Simulation summary

Hf2ZrZn3Al6 (space group C2/m) by PET-MAD-S 1.6 (machine-learned potential) → K_0 101 GPa
NaAgLiRhH6 (space group P3m1) by DFT (PBEsol) → harmonic average of the effective mass of holes over crystal directions 0.734 m_0, Voigt–Reuss–Hill shear modulus 12.78 GPa, polycrystalline Young's modulus (Hill) 31.17 GPa, highest Gamma-point phonon wavenumber of the calculated cell 1890 cm-1, Poisson's ratio (Hill) 0.220
ZnAlPS (space group R3m) by HSE06 hybrid DFT → calculated band gap 3.02 eV
LiMg2Hf3Ir6 (space group Immm) by PET-OMat-S (machine-learned potential) → K_0 176 GPa
Mg5S3Se2 (space group Cm) by AK13 → calculated lowest direct band-gap energy E_dir 5.577 eV
PdNi2Ga (space group P4/mmm), +0.8% biaxial strain in the (110) plane by DFT (PBEsol) → DOS within ~0.2 eV of E_F 0.915 states/eV per atom, average band velocity magnitude at E_F 2.534 10⁵ m/s, electron spin polarization in an energy window around E_F -43.51 %, largest local magnetic moment (spin contribution) 0.349 Bohr magnetons, strain energy 1.610 meV atom⁻¹, mean in-plane normal stress in the tension-positive convention 2.674 GPa
Mo2ZnC (space group P-6m2) by r2SCAN meta-GGA → DOS within ~0.2 eV of E_F 0.376 states/eV per atom, average band velocity magnitude at E_F 3.180 10⁵ m/s, free-carrier plasma energy averaged over all directions 3.369 eV, unscreened plasma energy in the basal plane 3.744 eV, Drude plasma energy ħω_p along the c axis 2.453 eV, product of resistivity and electron mean free path, averaged over directions 18.61 10⁻¹⁶ Ω m²
Sn4SiGe3 (space group P3m1) by r2SCAN meta-GGA → lattice parameter a 4.300 Å, cell length c 14.16 Å, volumetric mass density 5.279 g/cc, mean nearest-neighbour (NN) spacing 2.587 Å
TiAu5 (space group P-62m) by HISS (remark: doubtful: the average over energy may be far from the value at the Fermi level itself, and can even change the other way) → DOS within ~0.2 eV of E_F 0.500 states/eV per atom
MgAu4Sn (space group F-43m) by DFT-LDA → ΔH_f -0.17 eV per atom
Li2O (space group P42/mnm), -0.75% uniaxial strain along [100] by vdW-DF-C09 → strain energy 0.054 meV atom⁻¹, longitudinal stress in uniaxial tension (+) or compression (−) 0.093 GPa
AgBiF4 (space group P4/mmm) by DD-RSH-CAM → calculated band gap 5.95 eV
Mg2SeTe (space group P3m1), at 4.5 GPa by r2SCAN meta-GGA (remark: without LO-TO splitting) → highest Γ-point phonon frequency 334 cm-1
Ca2MgO3 (space group P-3m1) by HSE06+BSE → binding energy of the first direct exciton 0.863 eV, optical gap (lowest bright exciton) 5.445 eV, n(589 nm) with excitonic effects 1.948
TaRh2Al (space group P4/mmm) by rSCAN → cell volume per atom 14.4 A^3/atom
TaTi3Si4 (space group Pm) by r2SCAN+SOC → calculated band gap 0.00 eV